Relaxed structures from a DFT study of an adlayer of RuCp on Al/Ru-terminated RuAl(110)

They can include metastable forms and reference structures, such as a clean host or a free molecule. Learned potentials proposed many of the starting structures, and made any amorphous part.

A slab (Al56C35H35Ru63), relaxed in rev-vdW-DF2 with the first 56 atoms held:
189
Lattice="14.6617 0 0 -4.8872 12.0953 0 0 0 25" pbc="T T F"
Al 3.665 0 6
Al 10.996 0 6
Ru 1.222 0.864 6
Ru 8.553 0.864 6
Al 6.109 1.728 6
Al 13.44 1.728 6
Ru 3.665 2.592 6
Ru 10.996 2.592 6
Al 1.222 3.456 6
Al 8.553 3.456 6
Ru -1.222 4.32 6
Ru 6.109 4.32 6
Al 3.665 5.184 6
Al 10.996 5.184 6
Ru 1.222 6.048 6
Ru 8.553 6.048 6
Al -1.222 6.912 6
Al 6.109 6.912 6
Ru 3.665 7.776 6
Ru 10.996 7.776 6
Al 1.222 8.639 6
Al 8.553 8.639 6
Ru -1.222 9.503 6
Ru 6.109 9.503 6
Al -3.665 10.367 6
Al 3.665 10.367 6
Ru 1.222 11.231 6
Ru 8.553 11.231 6
Al 0 0 8.116
Al 7.331 0 8.116
Ru 4.887 0.864 8.116
Ru 12.218 0.864 8.116
Al 2.444 1.728 8.116
Al 9.774 1.728 8.116
Ru 0 2.592 8.116
Ru 7.331 2.592 8.116
Al 4.887 3.456 8.116
Al 12.218 3.456 8.116
Ru 2.444 4.32 8.116
Ru 9.774 4.32 8.116
Al 0 5.184 8.116
Al 7.331 5.184 8.116
Ru -2.444 6.048 8.116
Ru 4.887 6.048 8.116
Al 2.444 6.912 8.116
Al 9.774 6.912 8.116
Ru 0 7.776 8.116
Ru 7.331 7.776 8.116
Al -2.444 8.639 8.116
Al 4.887 8.639 8.116
Ru 2.444 9.503 8.116
Ru 9.774 9.503 8.116
Al 0 10.367 8.116
Al 7.331 10.367 8.116
Ru -2.444 11.231 8.116
Ru 4.887 11.231 8.116
Al 8.525 3.432 10.135
Al -1.219 6.903 10.139
Al 3.686 10.377 10.129
Al 3.725 0.03 10.15
Al 11.008 0.004 10.236
Ru 8.564 0.859 10.218
Al 6.104 1.709 10.208
Al 13.44 1.723 10.168
Ru 3.632 2.6 10.211
Al 1.201 3.45 10.216
Ru 6.111 4.327 10.152
Al 3.684 5.21 10.158
Al 11.005 5.187 10.216
Ru 8.567 6.04 10.238
Al 6.09 6.915 10.231
Ru 3.63 7.786 10.222
Al 1.198 8.63 10.216
Al 8.532 8.612 10.17
Al -3.67 10.362 10.186
Ru 1.226 11.205 10.236
Ru 1.242 0.856 10.295
Ru 10.985 2.596 10.288
Ru -1.227 4.313 10.269
Ru 1.228 6.041 10.267
Ru 11.013 7.78 10.283
Ru -1.229 9.517 10.298
Ru 6.125 9.503 10.253
Ru 8.565 11.231 10.269
Al 4.989 3.429 12.178
Al 7.259 5.226 12.231
Al 7.325 0.044 12.287
Ru 4.868 0.878 12.329
Ru 7.386 2.619 12.278
Ru 2.533 4.33 12.323
Ru 9.678 4.251 12.313
Ru 4.794 5.95 12.327
Al 9.733 6.927 12.341
Al 4.813 8.517 12.296
Ru 9.771 9.492 12.317
Ru 2.465 9.558 12.285
Ru 4.86 11.095 12.35
Ru -2.385 11.281 12.252
Al 14.635 0.028 12.425
Ru 12.233 0.903 12.431
Al 9.74 1.624 12.369
Ru -0.015 2.57 12.375
Al 12.189 3.475 12.4
Al 0.05 5.17 12.377
Ru -2.387 6.061 12.355
Al 2.407 6.924 12.416
Ru -0.071 7.751 12.36
Ru 7.292 7.818 12.372
Al 0.008 10.415 12.427
Al 7.39 10.435 12.39
Al 2.475 1.756 12.461
Al -2.446 8.642 12.471
H 7.642 7.012 14.001
Ru -3.639 10.511 14.133
Ru 10.736 5.338 14.162
Ru 1.164 8.724 14.187
Ru 10.846 0.241 14.313
Ru 1.197 3.583 14.292
Ru 5.89 9.645 14.296
H 6.963 2.866 14.423
Ru 3.872 3.293 14.355
C 7.06 7.851 14.575
H 5.33 0.735 14.849
H 9.354 2.695 14.844
H 13.008 3.836 14.889
H 8.65 9.378 14.949
C 6.028 2.862 15.01
H 5.088 6.838 14.974
H -0.118 6.018 15.066
H 10.101 7.979 15.073
H 1.635 1.071 15.235
C 5.804 7.613 15.249
C 5.191 1.731 15.273
C 7.698 8.957 15.255
H 3.619 9.887 15.337
C 9.797 1.854 15.375
C -0.705 3.869 15.411
H 8.09 0.408 15.547
C 0.121 5.042 15.486
C 10.301 7.01 15.517
C 1.533 0.055 15.61
H -1.245 11.415 15.617
C 5.504 3.975 15.731
H 5.921 4.978 15.739
H 8.268 6.033 15.702
C 2.673 9.49 15.7
H 1.365 11.301 15.737
C 9.121 0.658 15.781
H 11.882 2.575 15.783
C 9.344 5.979 15.829
H -2.131 7.076 15.782
C -2.294 11.23 15.823
H 9.068 11.898 15.802
C 11.138 1.798 15.879
C 11.592 6.546 15.914
H 3.077 7.285 15.891
C 1.477 10.23 15.873
C -4.593 11.482 15.918
C 2.378 8.114 15.965
C -0.07 2.822 16.116
H -0.446 1.813 16.227
C 4.193 2.127 16.222
C -2.873 9.991 16.237
C 1.28 4.695 16.254
C 5.699 8.551 16.321
C 0.452 9.327 16.297
C 6.87 9.356 16.341
C 10.049 4.886 16.382
C 11.432 5.228 16.422
C 1.008 8.029 16.376
C 10.383 10.169 16.356
C 4.387 3.516 16.502
H 2.104 5.356 16.496
H -2.359 9.065 16.468
C 5.15 11.961 16.51
C 11.294 0.553 16.552
C 1.165 3.322 16.619
H -0.552 9.603 16.577
H 3.463 1.467 16.678
H 9.614 3.957 16.735
H 0.489 7.143 16.722
H 9.692 9.415 16.715
H 12.221 4.604 16.827
H 4.858 8.637 17.005
H 4.916 11.012 16.979
H 12.188 0.223 17.075
H 7.088 10.146 17.052
H 1.869 2.755 17.219
H 3.825 4.115 17.214

A slab (Al56C35H35Ru63), relaxed in rev-vdW-DF2 with the first 56 atoms held:
189
Lattice="14.6617 0 0 -4.8872 12.0953 0 0 0 25" pbc="T T F"
Al 3.665 0 6
Al 10.996 0 6
Ru 1.222 0.864 6
Ru 8.553 0.864 6
Al 6.109 1.728 6
Al 13.44 1.728 6
Ru 3.665 2.592 6
Ru 10.996 2.592 6
Al 1.222 3.456 6
Al 8.553 3.456 6
Ru -1.222 4.32 6
Ru 6.109 4.32 6
Al 3.665 5.184 6
Al 10.996 5.184 6
Ru 1.222 6.048 6
Ru 8.553 6.048 6
Al -1.222 6.912 6
Al 6.109 6.912 6
Ru 3.665 7.776 6
Ru 10.996 7.776 6
Al 1.222 8.639 6
Al 8.553 8.639 6
Ru -1.222 9.503 6
Ru 6.109 9.503 6
Al -3.665 10.367 6
Al 3.665 10.367 6
Ru 1.222 11.231 6
Ru 8.553 11.231 6
Al 0 0 8.116
Al 7.331 0 8.116
Ru 4.887 0.864 8.116
Ru 12.218 0.864 8.116
Al 2.444 1.728 8.116
Al 9.774 1.728 8.116
Ru 0 2.592 8.116
Ru 7.331 2.592 8.116
Al 4.887 3.456 8.116
Al 12.218 3.456 8.116
Ru 2.444 4.32 8.116
Ru 9.774 4.32 8.116
Al 0 5.184 8.116
Al 7.331 5.184 8.116
Ru -2.444 6.048 8.116
Ru 4.887 6.048 8.116
Al 2.444 6.912 8.116
Al 9.774 6.912 8.116
Ru 0 7.776 8.116
Ru 7.331 7.776 8.116
Al -2.444 8.639 8.116
Al 4.887 8.639 8.116
Ru 2.444 9.503 8.116
Ru 9.774 9.503 8.116
Al 0 10.367 8.116
Al 7.331 10.367 8.116
Ru -2.444 11.231 8.116
Ru 4.887 11.231 8.116
Al 3.715 0.04 10.114
Al 1.16 3.412 10.127
Al -1.166 6.945 10.137
Al 10.998 0.009 10.242
Ru 1.22 0.815 10.215
Al 6.113 1.737 10.226
Al 13.433 1.73 10.195
Ru 3.64 2.624 10.205
Al 8.513 3.433 10.163
Ru -1.248 4.339 10.221
Ru 6.082 4.326 10.232
Al 3.679 5.201 10.204
Al 10.995 5.179 10.189
Ru 1.25 6.024 10.216
Ru 8.586 6.047 10.227
Al 6.145 6.939 10.206
Al 1.22 8.64 10.189
Al 8.533 8.629 10.224
Ru -1.246 9.533 10.227
Al -3.698 10.338 10.217
Al 3.662 10.352 10.235
Ru 1.246 11.228 10.211
Ru 8.552 0.856 10.291
Ru 10.99 2.599 10.278
Ru 3.662 7.761 10.254
Ru 11.024 7.772 10.276
Ru 6.107 9.515 10.267
Ru 8.557 11.238 10.265
Ru 2.343 4.268 12.223
Al 7.341 5.192 12.219
Ru -2.354 6.076 12.242
Ru -2.358 11.289 12.217
Ru 4.82 0.8 12.258
Al 2.414 1.736 12.266
Ru -0.007 2.582 12.271
Al 4.869 3.381 12.314
Ru 9.768 4.291 12.315
Al 0 5.181 12.312
Ru 0.025 7.758 12.271
Al 0.041 10.319 12.291
Al 0.02 0.018 12.421
Ru 12.228 0.861 12.393
Ru 7.351 2.595 12.37
Al 12.252 3.439 12.408
Ru 4.889 6.014 12.387
Al 2.435 6.894 12.403
Al 9.778 6.926 12.351
Al -2.39 8.639 12.425
Al 4.831 8.632 12.351
Ru 2.425 9.487 12.385
Ru 9.82 9.522 12.422
Al 7.341 10.402 12.371
Al 2.363 12.047 12.428
Al 9.825 1.725 12.471
Ru 7.343 7.756 12.457
Ru 4.825 11.259 12.461
H 6.621 3.432 13.88
H 8.114 7.064 13.971
Ru 11.034 5.28 14.122
Ru 3.584 4.878 14.151
Ru -3.359 10.459 14.206
Ru 6.194 9.374 14.257
Ru 8.446 0.881 14.46
C 7.139 2.625 14.551
Ru 6.06 11.943 14.607
H 13.239 1.885 14.72
C 7.405 7.628 14.736
Ru 3.838 10.318 14.65
H 1.281 8.604 14.795
H 3.769 0.112 14.948
H 5.487 1.126 14.865
H 8.971 3.765 15.131
H 10.594 7.923 15.132
C 6.427 1.552 15.208
H 6.026 5.937 15.212
H -1.513 7.043 15.24
H 3.681 7.476 15.21
H 1.175 3.481 15.264
H 8.862 9.246 15.307
H 8.841 11.4 15.263
C 12.631 1.242 15.355
H 3.525 2.16 15.358
C 8.278 2.961 15.363
C 2.07 9.008 15.428
C 10.916 6.959 15.515
H -0.819 9.595 15.531
C -1.843 11.592 15.472
C 3.367 3.194 15.643
C 2.122 3.882 15.62
C -2.391 6.501 15.585
C 6.623 6.762 15.592
C 8.047 8.591 15.616
C 3.333 8.395 15.672
C -1.695 10.202 15.744
C 8.022 11.978 15.681
H 1.297 0.879 15.778
H 10.901 2.536 15.82
C -3.158 11.98 15.868
C 11.409 1.597 15.982
C 2.364 5.224 16.038
C 4.372 4.092 16.142
C 12.245 5.17 16.085
C 10.063 5.943 16.063
H 1.621 6.017 16.106
C 2.037 10.242 16.126
H 1.205 10.939 16.114
H -1.557 4.518 16.225
H 8.986 6.016 16.197
H 5.418 3.849 16.311
C 7.143 1.235 16.392
C 10.887 4.851 16.42
C 3.746 5.335 16.404
C -2.882 9.759 16.413
C 8.271 2.093 16.483
C -3.781 10.841 16.485
C 4.074 9.229 16.568
C 7.014 11.516 16.585
C 10.967 0.478 16.76
H 4.231 6.218 16.804
H -3.046 8.771 16.827
C 3.278 10.385 16.83
H 10.553 3.953 16.925
C 6.795 7.168 16.919
C 7.667 8.284 16.941
H 5.047 8.999 16.995
H 9.91 10.824 16.968
H 6.854 0.5 17.136
H 6.967 10.541 17.053
H 8.984 2.104 17.302
H 10.093 0.431 17.395
H 3.55 11.194 17.498
H 6.333 6.711 17.795
H 8.016 8.792 17.841

A slab (Al56C35H35Ru63), relaxed in rev-vdW-DF2 with the first 56 atoms held:
189
Lattice="14.6617 0 0 -4.8872 12.0953 0 0 0 25" pbc="T T F"
Al 3.665 0 6
Al 10.996 0 6
Ru 1.222 0.864 6
Ru 8.553 0.864 6
Al 6.109 1.728 6
Al 13.44 1.728 6
Ru 3.665 2.592 6
Ru 10.996 2.592 6
Al 1.222 3.456 6
Al 8.553 3.456 6
Ru -1.222 4.32 6
Ru 6.109 4.32 6
Al 3.665 5.184 6
Al 10.996 5.184 6
Ru 1.222 6.048 6
Ru 8.553 6.048 6
Al -1.222 6.912 6
Al 6.109 6.912 6
Ru 3.665 7.776 6
Ru 10.996 7.776 6
Al 1.222 8.639 6
Al 8.553 8.639 6
Ru -1.222 9.503 6
Ru 6.109 9.503 6
Al -3.665 10.367 6
Al 3.665 10.367 6
Ru 1.222 11.231 6
Ru 8.553 11.231 6
Al 0 0 8.116
Al 7.331 0 8.116
Ru 4.887 0.864 8.116
Ru 12.218 0.864 8.116
Al 2.444 1.728 8.116
Al 9.774 1.728 8.116
Ru 0 2.592 8.116
Ru 7.331 2.592 8.116
Al 4.887 3.456 8.116
Al 12.218 3.456 8.116
Ru 2.444 4.32 8.116
Ru 9.774 4.32 8.116
Al 0 5.184 8.116
Al 7.331 5.184 8.116
Ru -2.444 6.048 8.116
Ru 4.887 6.048 8.116
Al 2.444 6.912 8.116
Al 9.774 6.912 8.116
Ru 0 7.776 8.116
Ru 7.331 7.776 8.116
Al -2.444 8.639 8.116
Al 4.887 8.639 8.116
Ru 2.444 9.503 8.116
Ru 9.774 9.503 8.116
Al 0 10.367 8.116
Al 7.331 10.367 8.116
Ru -2.444 11.231 8.116
Ru 4.887 11.231 8.116
Al 3.674 0.015 10.142
Al 10.962 5.165 10.138
Al 10.992 0.016 10.193
Ru 1.213 0.84 10.215
Al 6.101 1.727 10.208
Al 13.462 1.743 10.196
Ru 3.652 2.613 10.218
Ru 11.006 2.58 10.227
Al 1.189 3.427 10.185
Al 8.556 3.458 10.207
Ru -1.238 4.339 10.243
Ru 6.1 4.313 10.22
Al 3.69 5.197 10.225
Ru 1.258 6.025 10.219
Ru 8.561 6.072 10.187
Al -1.181 6.934 10.178
Al 6.12 6.931 10.153
Al 1.2 8.625 10.173
Al 8.525 8.634 10.201
Ru -1.256 9.516 10.223
Al -3.671 10.384 10.182
Al 3.652 10.356 10.197
Ru 1.237 11.225 10.209
Ru 8.542 0.865 10.279
Ru 3.675 7.783 10.279
Ru 11.003 7.796 10.283
Ru 6.104 9.535 10.325
Ru 8.531 11.217 10.322
Ru 4.804 0.781 12.247
Al 7.409 5.118 12.197
Ru 12.224 5.974 12.234
Ru 12.234 0.785 12.331
Al 2.389 1.72 12.281
Ru 7.357 2.523 12.34
Ru -0.006 2.603 12.328
Al 4.928 3.373 12.311
Ru 2.483 4.271 12.341
Ru 9.855 4.345 12.263
Al 0.122 5.165 12.323
Ru 7.354 7.724 12.342
Ru 0.042 7.759 12.29
Ru 2.441 9.46 12.329
Al 0.021 10.316 12.259
Ru -2.426 11.23 12.29
Al 0.04 0.02 12.404
Al 9.861 1.769 12.411
Al 12.235 3.344 12.405
Ru 5.006 6.078 12.363
Al 2.496 6.855 12.375
Al 9.808 6.876 12.377
Al -2.39 8.579 12.444
Ru 9.795 9.505 12.354
Ru 4.847 11.267 12.356
Al 2.353 12.021 12.434
Al 4.915 8.661 12.482
Al 7.319 10.274 12.603
H 6.679 3.315 13.838
Ru 3.945 4.92 14.211
Ru -1.555 5.155 14.211
Ru 8.588 0.836 14.402
Ru 9.045 8.314 14.403
Ru -3.534 10.129 14.37
Ru 3.756 10.25 14.445
Ru 6.165 11.919 14.43
C 7.299 2.538 14.492
H 3.318 0.289 14.73
H 7.296 5.877 14.697
H 1.271 8.588 14.703
H 13.511 1.464 14.808
H 5.732 0.977 14.951
H 9.136 3.757 14.952
H -0.642 9.87 15.033
H 1.183 5.371 15.096
H 3.644 7.388 15.07
C 6.658 1.472 15.238
C 8.466 2.95 15.242
C 7.881 6.579 15.28
C 2.084 8.971 15.319
H 8.783 10.911 15.344
C -2.046 11.594 15.307
C 12.804 0.883 15.396
H 9.945 5.672 15.359
H 4.378 2.282 15.52
C 0.194 5.292 15.534
C 3.338 8.328 15.521
C -1.561 10.264 15.458
C 9.259 6.468 15.643
H -0.475 7.439 15.611
H 6.401 8.222 15.572
C 8.002 11.587 15.688
H 11.195 2.378 15.804
H -0.057 3.081 15.849
C 4.236 3.321 15.784
C -0.696 6.389 15.787
C 7.386 7.818 15.781
C 11.579 1.373 15.939
C -0.463 4.085 15.925
H 6.333 4.155 15.895
H 0.95 0.467 16.028
H 2.026 3.423 16.029
C 5.263 4.311 15.968
C 2.109 10.22 16.006
H 1.298 10.941 16.029
C -3.303 11.681 15.976
C 2.986 3.922 16.073
C 4.636 5.521 16.338
C -1.919 5.844 16.284
C -2.494 9.535 16.261
C 7.426 1.256 16.414
C 8.524 2.158 16.412
C -1.772 4.423 16.37
C 3.225 5.292 16.378
C 4.127 9.156 16.374
C 6.847 11.224 16.447
C 9.581 7.594 16.462
C 8.435 8.427 16.547
C 10.941 0.294 16.628
H 11.855 6.394 16.571
H 5.145 6.452 16.564
H -2.352 8.515 16.595
C -3.564 10.418 16.597
H 2.476 6.03 16.651
C 3.368 10.321 16.677
H 12.152 3.741 16.777
H 5.095 8.908 16.792
H 6.61 10.247 16.843
H 10.52 7.776 16.966
H 8.374 9.348 17.114
H 10.029 0.339 17.203
H 7.19 0.553 17.207
H 9.273 2.245 17.194
H 10.25 10.199 17.237
H 3.683 11.114 17.342

A slab (Al56C40H40Ru64), relaxed in rev-vdW-DF2 with the first 56 atoms held:
200
Lattice="14.6617 0 0 -4.8872 12.0953 0 0 0 25" pbc="T T F"
Al 3.665 0 6
Al 10.996 0 6
Ru 1.222 0.864 6
Ru 8.553 0.864 6
Al 6.109 1.728 6
Al 13.44 1.728 6
Ru 3.665 2.592 6
Ru 10.996 2.592 6
Al 1.222 3.456 6
Al 8.553 3.456 6
Ru -1.222 4.32 6
Ru 6.109 4.32 6
Al 3.665 5.184 6
Al 10.996 5.184 6
Ru 1.222 6.048 6
Ru 8.553 6.048 6
Al -1.222 6.912 6
Al 6.109 6.912 6
Ru 3.665 7.776 6
Ru 10.996 7.776 6
Al 1.222 8.639 6
Al 8.553 8.639 6
Ru -1.222 9.503 6
Ru 6.109 9.503 6
Al -3.665 10.367 6
Al 3.665 10.367 6
Ru 1.222 11.231 6
Ru 8.553 11.231 6
Al 0 0 8.116
Al 7.331 0 8.116
Ru 4.887 0.864 8.116
Ru 12.218 0.864 8.116
Al 2.444 1.728 8.116
Al 9.774 1.728 8.116
Ru 0 2.592 8.116
Ru 7.331 2.592 8.116
Al 4.887 3.456 8.116
Al 12.218 3.456 8.116
Ru 2.444 4.32 8.116
Ru 9.774 4.32 8.116
Al 0 5.184 8.116
Al 7.331 5.184 8.116
Ru -2.444 6.048 8.116
Ru 4.887 6.048 8.116
Al 2.444 6.912 8.116
Al 9.774 6.912 8.116
Ru 0 7.776 8.116
Ru 7.331 7.776 8.116
Al -2.444 8.639 8.116
Al 4.887 8.639 8.116
Ru 2.444 9.503 8.116
Ru 9.774 9.503 8.116
Al 0 10.367 8.116
Al 7.331 10.367 8.116
Ru -2.444 11.231 8.116
Ru 4.887 11.231 8.116
Al 3.713 0.035 10.097
Al 11.009 0.006 10.238
Ru 8.556 0.845 10.246
Al 6.112 1.738 10.22
Al 13.436 1.726 10.2
Ru 3.64 2.62 10.224
Ru 10.986 2.597 10.235
Al 1.18 3.424 10.194
Al 8.511 3.43 10.176
Ru -1.227 4.324 10.234
Ru 6.084 4.321 10.23
Al 3.693 5.21 10.211
Al 10.999 5.186 10.213
Ru 1.245 6.024 10.215
Ru 8.576 6.034 10.241
Al -1.193 6.921 10.163
Al 6.12 6.913 10.229
Ru 3.659 7.769 10.223
Al 1.211 8.632 10.174
Al 8.544 8.628 10.2
Ru -1.252 9.525 10.229
Al 3.661 10.348 10.217
Al -3.69 10.359 10.201
Ru 1.235 11.22 10.192
Ru 1.226 0.845 10.254
Ru 11.021 7.789 10.272
Ru 6.111 9.507 10.252
Ru 8.559 11.238 10.262
Ru 4.802 0.809 12.244
Ru -2.345 11.318 12.202
Al 2.412 1.784 12.337
Al 4.848 3.418 12.344
Al 12.192 3.462 12.305
Ru 2.419 4.324 12.325
Al 0.013 5.221 12.313
Al 7.292 5.194 12.255
Ru -2.409 6.07 12.332
Al 2.428 6.918 12.339
Al 9.772 6.95 12.327
Ru -0.001 7.787 12.258
Al 4.832 8.58 12.323
Ru 2.425 9.479 12.348
Al 0.044 10.331 12.281
Al 2.381 12.036 12.32
Al 0.004 0.053 12.428
Ru 12.241 0.886 12.403
Al 9.817 1.701 12.355
Ru -0.008 2.622 12.393
Ru 7.311 2.57 12.397
Ru 9.736 4.293 12.354
Ru 7.359 7.805 12.376
Ru 9.828 9.563 12.38
Al 7.348 10.426 12.377
Ru 4.856 11.186 12.422
Ru 4.817 5.983 12.451
Al -2.406 8.649 12.452
H 8.102 7.13 13.846
H 6.506 3.101 13.876
Ru 10.801 5.414 14.2
Ru -3.365 10.586 14.181
Ru 8.497 0.811 14.264
Ru 6.087 9.403 14.273
Ru 1.045 3.982 14.426
Ru 3.572 4.756 14.493
H -0.909 6.074 14.527
C 7.501 7.93 14.538
H 13.223 1.579 14.65
C 7.13 2.297 14.551
Ru 3.642 10.322 14.572
Ru 5.939 11.934 14.624
H 5.67 0.595 14.704
H 12.781 3.581 14.687
H 1.165 8.486 14.791
H 8.994 9.57 14.857
H 3.769 0.222 14.957
C -0.488 5.267 15.126
H 5.85 6.622 15.14
H 10.126 8.024 15.127
C 6.485 1.152 15.175
H 4.856 2.35 15.178
C -1.005 3.928 15.213
C 12.493 1.162 15.34
C 8.148 9.002 15.255
H 10.87 2.703 15.423
H 8.666 3.66 15.352
H 6.395 4.62 15.378
H 3.561 7.444 15.375
C 6.501 7.428 15.436
C 1.921 8.955 15.419
C 8.033 2.803 15.546
H -0.901 9.67 15.543
C -1.86 11.704 15.457
C 10.364 7.064 15.56
H 1.31 1.033 15.677
C 4.597 3.278 15.651
C 3.191 8.4 15.74
C -1.759 10.308 15.741
H 8.532 11.3 15.747
C 1.718 0.034 15.829
C 11.267 1.752 15.767
C 5.397 4.47 15.77
H 8.38 6.015 15.819
H -2.086 7.27 15.826
C 9.459 6.005 15.923
H 0.975 10.903 15.949
C 11.677 6.675 15.955
C 1.824 10.236 16.026
C 7.732 11.988 15.964
C 0.538 5.397 16.116
C -0.289 3.243 16.227
H 1.106 6.303 16.312
C 3.389 3.479 16.367
C -2.967 9.906 16.403
H 2.647 2.707 16.524
C 10.232 4.973 16.505
C 4.645 5.399 16.525
C 11.589 5.386 16.528
C -3.823 11.021 16.465
C 10.625 0.824 16.64
C 6.752 1.218 16.593
H -0.45 2.224 16.564
C 7.766 8.909 16.638
C 3.88 9.344 16.567
C 6.766 7.955 16.748
C 3.036 10.483 16.738
C 7.695 2.212 16.808
C 0.629 4.153 16.795
H 4.926 6.393 16.835
H -3.177 8.928 16.819
C 6.574 11.765 16.765
H 9.866 4.042 16.923
C 3.41 4.813 16.863
H 12.401 4.81 16.956
H 4.849 9.208 17.027
H 9.881 11.047 16.969
H 9.676 0.973 17.14
H 3.263 11.358 17.335
H 6.287 0.599 17.358
H 6.365 10.893 17.375
H 2.665 5.322 17.462
H 8.187 9.489 17.457
H 1.277 3.91 17.629
H 6.274 7.668 17.677
H 8.113 2.495 17.775

A slab (Al56C40H40Ru64), relaxed in rev-vdW-DF2 with the first 56 atoms held:
200
Lattice="14.6617 0 0 -4.8872 12.0953 0 0 0 25" pbc="T T F"
Al 3.665 0 6
Al 10.996 0 6
Ru 1.222 0.864 6
Ru 8.553 0.864 6
Al 6.109 1.728 6
Al 13.44 1.728 6
Ru 3.665 2.592 6
Ru 10.996 2.592 6
Al 1.222 3.456 6
Al 8.553 3.456 6
Ru -1.222 4.32 6
Ru 6.109 4.32 6
Al 3.665 5.184 6
Al 10.996 5.184 6
Ru 1.222 6.048 6
Ru 8.553 6.048 6
Al -1.222 6.912 6
Al 6.109 6.912 6
Ru 3.665 7.776 6
Ru 10.996 7.776 6
Al 1.222 8.639 6
Al 8.553 8.639 6
Ru -1.222 9.503 6
Ru 6.109 9.503 6
Al -3.665 10.367 6
Al 3.665 10.367 6
Ru 1.222 11.231 6
Ru 8.553 11.231 6
Al 0 0 8.116
Al 7.331 0 8.116
Ru 4.887 0.864 8.116
Ru 12.218 0.864 8.116
Al 2.444 1.728 8.116
Al 9.774 1.728 8.116
Ru 0 2.592 8.116
Ru 7.331 2.592 8.116
Al 4.887 3.456 8.116
Al 12.218 3.456 8.116
Ru 2.444 4.32 8.116
Ru 9.774 4.32 8.116
Al 0 5.184 8.116
Al 7.331 5.184 8.116
Ru -2.444 6.048 8.116
Ru 4.887 6.048 8.116
Al 2.444 6.912 8.116
Al 9.774 6.912 8.116
Ru 0 7.776 8.116
Ru 7.331 7.776 8.116
Al -2.444 8.639 8.116
Al 4.887 8.639 8.116
Ru 2.444 9.503 8.116
Ru 9.774 9.503 8.116
Al 0 10.367 8.116
Al 7.331 10.367 8.116
Ru -2.444 11.231 8.116
Ru 4.887 11.231 8.116
Al 13.432 1.75 10.138
Al 8.57 8.662 10.134
Al -1.25 12.084 10.129
Al 10.98 0.005 10.201
Ru 1.211 0.878 10.23
Al 6.115 1.732 10.207
Ru 3.679 2.58 10.248
Al 1.252 3.468 10.213
Al 8.578 3.481 10.197
Ru -1.194 4.33 10.239
Al 3.647 5.175 10.184
Al 10.995 5.183 10.236
Ru 8.53 6.053 10.24
Al -1.236 6.898 10.197
Al 6.096 6.899 10.225
Ru 3.669 7.774 10.239
Ru 11.012 7.773 10.182
Al 1.226 8.634 10.176
Ru -1.203 9.505 10.217
Al -3.681 10.373 10.185
Al 3.674 10.376 10.191
Ru 8.532 11.269 10.23
Ru 8.544 0.857 10.277
Ru 10.989 2.598 10.252
Ru 6.102 4.313 10.292
Ru 1.21 6.049 10.255
Ru 6.108 9.496 10.258
Ru 1.205 11.229 10.254
Al 9.815 6.877 12.223
Ru 9.723 9.473 12.242
Ru -2.442 11.291 12.245
Ru 4.802 0.809 12.274
Ru 12.27 0.945 12.344
Al 2.403 1.772 12.342
Al 12.281 3.589 12.295
Ru 7.409 7.841 12.323
Al -2.494 8.748 12.256
Ru 2.398 9.45 12.297
Al 7.331 10.411 12.344
Al 9.764 12.043 12.349
Al 7.278 0.011 12.35
Al 9.766 1.698 12.384
Ru -0.029 2.532 12.351
Ru 7.353 2.584 12.381
Al 4.862 3.474 12.417
Ru 2.419 4.307 12.382
Ru 9.819 4.291 12.427
Al -0.009 5.155 12.408
Al 7.369 5.158 12.381
Ru 4.835 6.035 12.389
Ru -2.377 6.195 12.407
Al 2.424 6.896 12.371
Ru -0.018 7.783 12.362
Al 4.901 8.606 12.355
Al -0.031 10.349 12.413
Ru 4.874 11.183 12.538
H 3.257 10.67 13.213
H 9.471 5.062 14.124
Ru 5.98 1.711 14.18
Ru 6.322 6.794 14.196
Ru 11.353 0.062 14.408
Ru 11.326 2.548 14.371
Ru -1.519 7.915 14.431
Ru 1.079 8.595 14.435
H 10.683 9.473 14.387
Ru 13.866 1.207 14.541
Ru 0.803 3.483 14.459
H 0.958 6.333 14.596
C 4.876 11.005 14.595
C 10.125 4.314 14.706
H -3.311 11.563 14.691
H 12.133 5.334 14.792
H 3.951 9.038 14.805
H 8.902 10.357 14.816
H 3.185 1.596 15.021
H 3.266 4.963 14.952
H 10.408 6.9 15.019
H 8.6 0.753 15.111
C -3.351 8.925 15.094
H 6.274 9.347 15.097
C 11.463 4.571 15.191
C 1.1 5.446 15.204
H 2.232 11.076 15.287
C -4.153 11.867 15.317
H 8.586 2.822 15.367
C 2.322 4.747 15.447
C 3.045 9.007 15.381
C 9.213 11.247 15.362
C 4.406 12.078 15.444
C 4.168 1.57 15.485
C 9.577 3.244 15.514
H 6.946 4.307 15.475
C 11.142 7.564 15.451
C 5.741 10.222 15.45
H -0.207 11.501 15.504
H 4.633 3.748 15.727
H 8.886 6.153 15.651
C 2.147 10.069 15.665
C 4.942 0.422 15.775
C 4.944 2.723 15.846
C 6.806 5.334 15.789
C 7.837 6.331 15.829
H -1.898 10.478 15.84
H 2.997 6.857 15.894
C -2.248 9.453 15.851
C 0.075 4.867 16.006
H -0.941 5.231 16.039
C 2.527 7.826 15.959
C 0.733 0.849 16.234
C 5.595 5.954 16.212
C 7.26 7.56 16.212
C 11.719 3.664 16.266
H 7.793 8.502 16.317
C 8.42 11.953 16.318
C 6.177 0.86 16.353
C 6.165 2.273 16.429
C 2.043 3.745 16.421
H 4.628 5.492 16.367
C -2.528 7.238 16.416
C 5.863 7.333 16.417
H 1.596 1.445 16.486
C 10.555 2.873 16.48
C 1.077 9.538 16.457
C 1.317 8.143 16.639
H 6.968 0.231 16.744
H 5.131 8.071 16.726
C -1.768 8.407 16.683
H 7.462 11.664 16.725
C 14.093 0.939 16.809
H 2.756 3.049 16.848
H 12.641 3.579 16.829
C 0.668 3.821 16.759
C 5.54 10.633 16.806
C 4.744 11.776 16.804
H 6.937 2.886 16.883
H -2.425 6.288 16.931
H 0.263 10.109 16.887
H 10.461 2.082 17.217
H 0.71 7.428 17.184
H -1 8.489 17.441
H 0.174 3.196 17.492
H 13.758 1.625 17.58
H 9.319 0.241 17.686
H 5.979 10.166 17.689
